DFT results

We ran LC-ωPBE on monoclinic Ge1 Se4 Sn3 (space group Cm) (at 0.5 GPa) and found that its calculated band gap is 4.69 eV.
When orthorhombic Li2 Mg1 Se4 Si1 (space group Pmn2$_1$) is calculated with r²SCAN, the density is 3.358 g cm⁻³, the mean nearest-neighbour (NN) spacing is 2.370 Å, the cell parameter a is 7.968 Å, the cell parameter along the b axis is 7.172 Å, the c is 6.614 Å and the average nearest-neighbor distance at the 4-coordinate Li site is 2.543 Å.
We ran r2SCAN+rVV10 on monoclinic hafnium zirconium platinum sulfide (HfZrPtS$_6$) (space group Cm) and found that its harmonic mean of the directional hole effective masses is 0.697 m_0.
When tetragonal indium aluminum antimonide (InAl$_3$Sb$_4$) (space group I$\bar{4}$2m) is calculated with PET-OMat-S+D3(BJ) (machine-learned potential), the atomic volume is 30.5 A^3/atom.
When trigonal cadmium mercury zinc selenide (CdHg$_3$Zn$_4$Se$_8$) (space group P3m1) is calculated with PET-OMat-S+D3(BJ) (machine-learned potential), the min. optical phonon freq. at Γ (imag. as negative) is 15.60 cm^-1.
When Ta2WB4 (space group Immm) is calculated with PBEsol, the formation energy is -0.60 eV atom⁻¹.
When delta-Pd$_2$Al$_3$ (under biaxial strain of -1% in the (11$\bar{2}$0) plane) is calculated with EAM (force field) (remark: without LO-TO splitting), the highest phonon wavenumber at q = 0 (without LO–TO splitting) is 277 cm^-1.
When Pd3TeS4Se (space group R3) is calculated with r2SCAN+D3(BJ), the density is 6.441 g cm⁻³, the mean nearest-neighbour (NN) spacing is 2.442 Å, the cell parameter a is 6.357 Å, the c is 14.46 Å and the average distance d$_{avg}$ from Pd to the 6 nearest atoms is 2.473 Å.